{"compound": "(0001) face of hexagonal-phase La2O3 after hydroxylation, with OH at an areal density of 10.0 nm⁻²", "system": "surface O atom (bonded to 4 La; 3.4 Å below the adsorbate-free surface's top heavy atom) beside reacted ClF3 (split into ClF2 (on La) and F (on La)), at a coverage of 0.83/nm²", "method": "PBEsol ΔSCF on r2SCAN+rVV10 geometries", "remark": "its lab check passed, but had no case like this; one of several forms of this termination; the surface is metastable, as it has a lower form; other products may be lower; a little less sure, as it converged slowly", "O 1s core-level binding energy (CLBE, from the surface's pre-adsorption vacuum level, aligned to one measured peak) [eV]": 532.04}
{"compound": "3C-GaP", "system": "defect pair of nitrogen incorporated on the phosphorus sublattice and a gallium vacancy, charge -1, spin 1, about C3v symmetry, nucleus: Ga with 4 P at 2.34 to 2.37 Å, 2.34 Å from the atom with the most spin, mean of 3 alike", "method": "PBEsol on HSE06 geometries", "remark": "the isotropic part lacks core polarization", "⁶⁹Ga isotropic hyperfine coupling [MHz]": -13.1, "dipolar hyperfine coupling T(⁶⁹Ga) (A∥ = A_iso + 2T) [MHz]": 0.89}